Calculated properties

orthorhombic Mn$_{2}$HfMoO$_{8}$ (Cmmm)
functional: r²SCAN
remark: doubtful
cell volume per atom: 10.7 Å3/atom